[r²SCAN] InGaZnO4 in a low-density amorphous state at 4.75 g/cm³, O atom (bonded to 1 In, 1 Ga and 1 Zn; 2.50 Å from the defect) at an O vacancy (charge 0; the missing O was bonded to 2 In and 1 Ga; nearest metals Ga at 1.9 Å, In at 1.9 Å, In at 2.4 Å, Zn at 3.3 Å and Zn at 3.4 Å) (remark: not checked against measurements; a learned potential made the glass; the structure isn't a minimum in HSE06; with the core hole its sign may differ): O 1s BE shift (initial state only) vs. mean O BE of the defect-free film = 0.66 eV, initial-state chemical shift of the O 1s XPS binding energy from the same atom's defect-free value = 0.68 eV
[r²SCAN] non-crystalline In–Ga–Zn oxide with [In]:[Ga]:[Zn] = 1:3:2, O atom (bonded to 1 In, 1 Ga and 1 Zn; 2.51 Å from the defect) at an O vacancy holding one H (charge +1; as H on metal; the missing O was bonded to 3 Ga; nearest metals Ga at 1.7 Å, Ga at 1.9 Å, Ga at 2.0 Å, Zn at 3.5 Å and Zn at 3.5 Å) (remark: not checked against measurements; a learned potential made the glass; without the cell's charged background, about 0.2 eV higher per unit of positive charge; with the core hole its sign may differ): O 1s BE shift (initial state only) vs. mean O BE of the defect-free film = -0.06 eV, initial-state chemical shift of the O 1s XPS binding energy from the same atom's defect-free value = 0.13 eV
[r²SCAN] non-crystalline In–Ga–Zn oxide with [In]:[Ga]:[Zn] = 2:2:1, O atom (of a hydroxyl; neighbours Ga at 1.86 Å (which has 4 O), In at 2.31 Å (6 O), Zn at 2.39 Å (5 O); H at 0.973 Å; 0.97 Å from the defect) at interstitial H (charge +1; as a hydroxyl; nearest metals Ga at 2.4 Å, In at 2.5 Å, Zn at 2.8 Å, Ga at 2.9 Å and In at 3.4 Å) (remark: not checked against measurements; a learned potential made the glass; without the cell's charged background, about 0.2 eV higher per unit of positive charge; with the core hole its sign may differ): O 1s BE shift (initial state only) vs. mean O BE of the defect-free film = 1.07 eV, initial-state chemical shift of the O 1s XPS binding energy from the same atom's defect-free value = 1.86 eV
[r²SCAN] non-crystalline In–Ga–Zn oxide with [In]:[Ga]:[Zn] = 2:1:1, O atom (bonded to 3 In; 2.75 Å from the defect) at an O vacancy holding one H (charge +1; as H on metal; the missing O was bonded to 2 In and 2 Zn; nearest metals Zn at 1.8 Å, Zn at 2.0 Å, In at 2.3 Å, In at 2.6 Å and Ga at 3.4 Å) (remark: not checked against measurements; a learned potential made the glass; without the cell's charged background, about 0.2 eV higher per unit of positive charge; with the core hole its sign may differ): O 1s BE shift (initial state only) vs. mean O BE of the defect-free film = 0.20 eV, initial-state chemical shift of the O 1s XPS binding energy from the same atom's defect-free value = 0.37 eV
[r²SCAN] amorphous In-Ga oxide (In:Ga = 3:1), O atom (bonded to 2 In and 1 Ga; 2.91 Å from the defect) at an O vacancy holding two H (charge 0; as two H on metals; the missing O was bonded to 1 In and 2 Ga; nearest metals Ga at 1.9 Å, Ga at 2.0 Å, In at 2.3 Å, In at 3.2 Å and Ga at 3.2 Å) (remark: not checked against measurements; a learned potential made the glass; with the core hole its sign may differ): O 1s BE shift (initial state only) vs. mean O BE of the defect-free film = 0.36 eV, initial-state chemical shift of the O 1s XPS binding energy from the same atom's defect-free value = 0.27 eV
[r²SCAN] a-InGaO (In:Ga = 1:1), O atom (bonded to 2 In and 1 Ga; 3.80 Å from the defect) at interstitial H (charge -1; as H on metal; nearest metals Ga at 1.6 Å, Ga at 2.0 Å, Ga at 2.8 Å, In at 3.2 Å and In at 3.2 Å) (remark: not checked against measurements; a learned potential made the glass; usually not the lowest form at this charge; without the cell's charged background, about 0.2 eV higher per unit of positive charge; with the core hole its sign may differ): O 1s BE shift (initial state only) vs. mean O BE of the defect-free film = -0.18 eV, initial-state chemical shift of the O 1s XPS binding energy from the same atom's defect-free value = 0.04 eV
[r²SCAN] non-crystalline In–Ga–Zn oxide with [In]:[Ga]:[Zn] = 5:1:6, O atom (neighbours Ga at 1.92 Å (which has 5 O), In at 2.25 Å (5 O), In at 2.27 Å (5 O), In at 2.43 Å (6 O), In at 2.51 Å (6 O); 2.55 Å from the defect) at interstitial H (charge -1; as H on metal; nearest metals In at 2.1 Å, In at 2.2 Å, In at 2.2 Å, In at 2.9 Å and Zn at 2.9 Å) (remark: not checked against measurements; a learned potential made the glass; usually not the lowest form at this charge; without the cell's charged background, about 0.2 eV higher per unit of positive charge; with the core hole its sign may differ): O 1s BE shift (initial state only) vs. mean O BE of the defect-free film = -0.21 eV, initial-state chemical shift of the O 1s XPS binding energy from the same atom's defect-free value = -0.29 eV
[r²SCAN] non-crystalline In–Ga–Zn oxide with [In]:[Ga]:[Zn] = 3:1:2, O atom (bonded to 1 In, 1 Ga and 2 Zn; 3.51 Å from the defect) at interstitial H (charge +1; as a hydroxyl; nearest metals Zn at 2.3 Å, Zn at 2.4 Å, In at 2.6 Å, In at 2.6 Å and In at 2.8 Å) (remark: not checked against measurements; a learned potential made the glass; without the cell's charged background, about 0.2 eV higher per unit of positive charge; with the core hole its sign may differ): O 1s BE shift (initial state only) vs. mean O BE of the defect-free film = 0.89 eV, initial-state chemical shift of the O 1s XPS binding energy from the same atom's defect-free value = 0.13 eV